DFT results

conversion of adsorbed cyclo[CCHCHCHCHCH] to adsorbed CHCHCHCHCCH on TiN(100) terminated by both N and Ti / optB88-vdW//rev-vdW-DF2 (remark: not checked against measurements) / energy change of the surface reaction, each species adsorbed on its own: 1.97 eV
W (110), bare, tetrakis(tert-butoxo)hafnium adsorbed on a full inhibitor layer of acetic acid (bound by AcOH → C2H3O2* + ½ H2; 7.4 per nm²), supercell area of 1.48 nm² / r2SCAN+rVV10 / minimum molecule–inhibitor H–H distance: 2.11 Å / precursor Hf height above the top non-hydrogen atom of the undisturbed layer: 4.4 Å / total Bader charge of the adsorbed molecule: 0.01 e
β-Si3N4(0001) with 6.0 NH2 and 6.0 NH per nm², surface N atom (bonded to H and Si, and to Si of the adsorbate; donating an H bond to N; level with the adsorbate-free surface's top heavy atom) beside the adsorbed product of the step N-H* + SiH2Cl2 → N-SiH2Cl* + HCl, coverage 0.67 per nm² / r2SCAN on r2SCAN+rVV10 geometries (remark: the product may have lower forms) / initial-state Bader charge of N (no core hole): -2.03 e / net Bader charge of the core-ionized nitrogen atom, core-hole charge included: -1.60 e
Cu (111), bare, tetrakis(tert-butoxo)hafnium adsorbed on a full inhibitor layer of aniline (bound by aniline → C6H6N* + ½ H2; 5.4 per nm²), less one molecule per cell,, supercell area of 1.48 nm² / rev-vdW-DF2//r2SCAN+rVV10 (remark: not checked against measurements) / molecular E_ads, negative for exothermic adsorption: -0.73 eV
bare (100)-oriented silicon surface with asymmetric dimers in a primitive (2×2) pattern, Al atom (in CH3AlCl; bonded to C and Cl, and to 2 Si of the surface) of reacted AlMe2Cl (split into CH3AlCl (on Si) and CH3 (on Si)), adsorbed at an areal density of 0.85/nm² / r2SCAN on r2SCAN+rVV10 geometries (remark: other products may be lower) / initial-state Bader charge of Al (no core hole): 2.12 e / net Bader charge of the core-ionized aluminum atom, core-hole charge included: 1.43 e / increase in the adsorbate's Bader electron population with the core hole (an overestimate of the charge transfer): 1.26
amorphous SiO₂ with 4.1 OH/nm², reaction O-H* + Ru(tmm)(CO)3 → O-Ru(CO)3(tmm·H)* (Ru(tmm)(CO)3 = tricarbonyl(trimethylenemethane)ruthenium) at a full inhibitor layer of (3-aminopropyl)triethoxysilane (bound by APTES + H* → SiC7H18NO2* + C2H6O; 1.4 per nm²), supercell area 1.45 nm², p_gas = 10 Pa / transition-state theory on optB88-vdW//r2SCAN+rVV10 (remark: not checked against measurements; an unconfirmed saddle; one patch of a glass that a learned potential made; the product can fall back, so it assumes a further step that takes 1 s; the slab has a lower form; with estimated vibrations) / log10 of the site-normalised net rate (s⁻¹) at 150 °C, parallel reactions not considered: -16.5 / log10 of the site-normalised net rate (s⁻¹) at 250 °C, parallel reactions not considered: -16.1 / log10 of the site-normalised net rate (s⁻¹) at 350 °C, parallel reactions not considered: -15.8
an O vacancy near the interface of amorphous SiO2 on amorphous InGaZnO4, 2.2 Å into the amorphous InGaZnO4 from interface 1, total charge 0, reaction: the O vacancy + H2 → 2 H on its cations / HISS + transition-state theory with a kT/h prefactor (remark: one path at one site in one model; may include a change elsewhere in the stack; not checked against measurements) / lg(k_f/s⁻¹), ZPE-corrected, at 125 °C: 3.8 / lg(k_f/s⁻¹), ZPE-corrected, at 400 °C: 7.8 / log10(k_reverse [s⁻¹]) at 125 °C, incl. ZPE: 2.5 / log10(k_reverse [s⁻¹]) at 400 °C, incl. ZPE: 7.0
amorphous In-Ga oxide (In:Ga = 1:5), O atom (neighbours Ga at 1.88 Å (which has 4 O), Ga at 1.95 Å (6 O), In at 2.08 Å (5 O); H at 2.21 Å; 2.21 Å from the defect) at an O vacancy holding two H (charge +1; as two H on metals; the missing O was bonded to 1 In and 3 Ga; nearest metals Ga at 2.1 Å, Ga at 2.3 Å, In at 2.3 Å, Ga at 2.9 Å and In at 3.6 Å) / r2SCAN meta-GGA (remark: a learned potential made the glass; the structure isn't a minimum in HSE06; this form is never the stable one in HSE06) / l = 0 component of the spin population in the atom's PAW augmentation sphere: 0.004 electrons / n_p↑ − n_p↓ within the atomic PAW sphere: 0.086 electrons
CH₂CHCHCH₂O* + O* -> CH₂CHCHCHO* + OH* on Ru (0001) / rev-vdW-DF2 (remark: not checked against measurements) / energy change of the surface reaction, each species adsorbed on its own: 0.28 eV
amorphous Ga-Zn-O with Ga:Zn = 1:5, O atom (bonded to 4 Zn at 1.93 to 2.05 Å) (the higher in coupling of 2 such), defect-free, melt-quenched sample 2 / r2SCAN with semicore states (remark: such values missed their lab check; a learned potential made the glass) / ¹⁷O quadrupolar coupling constant C_Q: 1.57 MHz
CoSi(100) slab with one Br atom substituted at the Si site 3.0 Å below its Co/Si-terminated surface / BEEF-vdW on rescaled rev-vdW-DF2 geometries (remark: the same calculation in rev-vdW-DF2 missed its lab check on pure metals; the clean slab may be magnetic) / energy to replace one silicon atom with bromine, referred to gaseous HBr less half a molecule of H₂ and to solid silicon: 5.13 eV
a free-standing (011) film of 8 cation layers cut from polar orthorhombic (Pca21) ZrO2, polar axis c, with 1 × (3 O replaced by 2 N) on each face per 38 Å² cell / HSE06 on r2SCAN+rVV10 geometries (remark: not checked against measurements; it may have no barrier to the lower form; only metastable; the k-mesh can miss a band edge) / bulk-referenced electron affinity (positive polarization face): 0.86 eV / χ (bulk CBM, P⁻ surface): 1.90 eV
arsenic(III) selenide (As₂Se₃) (C2/m), substitutional tin on the arsenic site (Sn(As)), 4i lattice site bonded to 6 Se, mean bond length 2.68 Å, formation energies referenced to the elements in their standard phases / rev-vdW-DF2 with HSE06 band edges (remark: not checked against measurements) / formation energy for E_F in the middle of the band gap: -0.39 eV / lowest-formation-energy charge state at midgap: 1 e
initially bare amorphous InGaZnO4, after adsorbing 6.0 HF per nm², reaction HF(g) → HF(surface, split or whole), 1.16 nm² cell / rev-vdW-DF2//r2SCAN+rVV10 (remark: not checked against measurements; a rebuilt layer, which a real surface needn't reach; one patch of a glass that a learned potential made) / mean energy of reaction for building up this coverage from zero: -1.47 eV / average ΔE of reaction over the coverage range from 3.4 per nm² to the present coverage: -1.24 eV
gaseous GeCl3(SMe), name: trichloro(methanethiolato)germane / ωB97M-V without VV10//ωB97X-D3(BJ) / permanent electric dipole moment: 2.38 D
gas-phase electron-impact dissociative ionization HfCl₃(OAc) + e⁻ → Cl⁺ + HfCl₂(OAc) + 2e⁻ / ωB97M-V//ωB97X-D3(BJ) (remark: not checked against measurements) / 0 K thermochemical threshold energy: 18.19 eV